DFT results

When CaSiO3 (C2/c) is measured, the refractive index is 1.611 (pseudowollastonite, at 589 nm). When two-layer pseudowollastonite (CaSiO3) is calculated with HSE06+BSE, the refractive index at λ = 589 nm from the Bethe–Salpeter equation is 1.717.

We ran HSE06+BSE on Mg4ZnO5 (space group I4/mmm) (-1.2% biaxial strain in the (001) plane) and found that its refractive index at λ = 589 nm from the Bethe–Salpeter equation is 1.887.

We ran HSE06+BSE on LiZrNO (space group Pmmn) and found that its refractive index at λ = 589 nm from the Bethe–Salpeter equation is 2.609.

When unstrained MgSe (phase not stated) is measured, the refractive index is 2.48 (at 589 nm). When zinc blende MgSe (biaxially strained by +2.4% in the (001) plane) is calculated with HSE06+BSE, the refractive index at λ = 589 nm from the Bethe–Salpeter equation is 2.449.

When MgGa2HfO6 (space group R3) (+2.4% uniaxial strain along [11-20]) is calculated with HSE06+BSE, the refractive index at λ = 589 nm from the Bethe–Salpeter equation is 2.076.

We ran HSE06+BSE on YScGe2O7 (space group C2) (under biaxial strain of -2.4% in the (001) plane, other dimensions fixed) and found that its refractive index at λ = 589 nm from the Bethe–Salpeter equation is 1.938.

Experimentally, unstrained CaO (Fm-3m) has a refractive index of 1.804 (long-wavelength limit, n infinity). We ran HSE06+BSE on rock salt CaO (biaxially strained by -3% in the (111) plane) and found that its refractive index at λ = 589 nm from the Bethe–Salpeter equation is 2.062.

When GaAlSSe2 (space group Cc) is calculated with HSE06+BSE, the refractive index at λ = 589 nm from the Bethe–Salpeter equation is 2.725.

We ran HSE06+BSE on GaGeO3 (space group P-31m) (lattice fixed to that of GaSiO3) and found that its refractive index at λ = 589 nm from the Bethe–Salpeter equation is 1.905.

We ran HSE06+BSE on LuSH (space group P-6m2) and found that its refractive index at λ = 589 nm from the Bethe–Salpeter equation is 3.100.

We ran HSE06+BSE on hexagonal Be3N2 (biaxially strained by -1.2% in the (0001) plane) and found that its refractive index at λ = 589 nm from the Bethe–Salpeter equation is 2.208.

We ran HSE06+BSE on ordered Mg0.75Zn0.25O (space group Pmmm) (under an applied pressure of 12 GPa) and found that its refractive index at λ = 589 nm from the Bethe–Salpeter equation is 1.878.

Experimentally, unstrained BaAl2O4 (P63) has a refractive index of 1.683 (at 589 nm). We ran HSE06+BSE on BaAl2O4 (space group P6322) (sheared by +3.6% between the [1-100] and [0001] axes) and found that its refractive index at λ = 589 nm from the Bethe–Salpeter equation is 1.790.

When ordered Ga0.5Al0.5N (space group P4/nmm) is calculated with HSE06+BSE, the refractive index at λ = 589 nm from the Bethe–Salpeter equation is 2.478.

We ran G0W0+BSE on BaB2SiS6 (space group P1) and found that its refractive index at λ = 589 nm from the Bethe–Salpeter equation is 2.462.

Experiment gives unstrained SiC (phase not stated) a refractive index of 2.68 (average). We ran G0W0+BSE on SiC (space group P3m1) (biaxially strained by +3% in the (11-20) plane) and found that its refractive index at λ = 589 nm from the Bethe–Salpeter equation is 2.696.

We ran HSE06+BSE on Ga2AlBN4 (space group P-42m) and found that its refractive index at λ = 589 nm from the Bethe–Salpeter equation is 2.401.

We ran HSE06+BSE on double perovskite Ba2ScSbO6 (biaxially strained by +1.5% in the (001) plane) and found that its refractive index at λ = 589 nm from the Bethe–Salpeter equation is 2.155.

As measured, BAs (F-43m) has a refractive index of 3.04 (zincblende, at 908 nm). We ran G0W0+BSE on cubic BAs (space group F-43m) and found that its refractive index at λ = 589 nm from the Bethe–Salpeter equation is 3.373.

Experimentally, ZnS (zincblende, F-43m) has a refractive index of 2.25 (at 10600 nm). When 9R-ZnS is calculated with G0W0+BSE, the refractive index at λ = 589 nm from the Bethe–Salpeter equation is 2.536.

When HfSn3O8 (space group Pm) is calculated with HSE06+BSE, the refractive index at λ = 589 nm from the Bethe–Salpeter equation is 2.043.

When MgZnO2 (space group Pmn21) (+1.6% biaxial strain in the (001) plane) is calculated with HSE06+BSE, the refractive index at λ = 589 nm from the Bethe–Salpeter equation is 1.933.

When Mg2InAl3O8 (space group R-3m) is calculated with G0W0+BSE, the refractive index at λ = 589 nm from the Bethe–Salpeter equation is 1.745.

When CaAl2SnO6 (space group R3) is calculated with HSE06+BSE, the refractive index at λ = 589 nm from the Bethe–Salpeter equation is 2.029.

When Ga3SiCN3 (space group Pm) is calculated with HSE06+BSE, the refractive index at λ = 589 nm from the Bethe–Salpeter equation is 2.509.

We ran HSE06+BSE on Al2B3N5 (space group R3m) (biaxially strained by -2.25% in the (0001) plane) and found that its refractive index at λ = 589 nm from the Bethe–Salpeter equation is 2.135.

Experimentally, CaAl2O4 (P21/c) has a refractive index of 1.643 (at 589 nm, single value). When CaAl2O4 (space group P21/m) is calculated with HSE06+BSE, the refractive index at λ = 589 nm from the Bethe–Salpeter equation is 1.840.

We ran HSE06+BSE on SnSi3O8 (space group Pmmm) (on the lattice of GeSi3O8) and found that its refractive index at λ = 589 nm from the Bethe–Salpeter equation is 1.837.

We ran HSE06+BSE on La4Sc2O9 (space group P3m1) (lattice fixed to that of La4Y2O9) and found that its refractive index at λ = 589 nm from the Bethe–Salpeter equation is 2.219.

We ran HSE06+BSE on rhombohedral LaGaO3 (space group R-3c) (biaxially strained by +3.6% in the (0001) plane) and found that its refractive index at λ = 589 nm from the Bethe–Salpeter equation is 2.219.

In the lab, ZnGeN2 (Pna21) shows a refractive index of 2.34 (film, at 632.8 nm, in the basal plane, TM guided mode, assumed to be n_y). We ran HSE06+BSE on beta-NaFeO2-type ZnGeN2 and found that its refractive index at λ = 589 nm from the Bethe–Salpeter equation is 2.453.

In experiments on unstrained MgAl2O4 (cubic spinel, Fd-3m), the refractive index is 1.72 (ceramic). We ran HSE06+BSE on MgAl2O4 spinel (+0.8% uniaxial strain parallel to [110]) and found that its refractive index at λ = 589 nm from the Bethe–Salpeter equation is 1.777.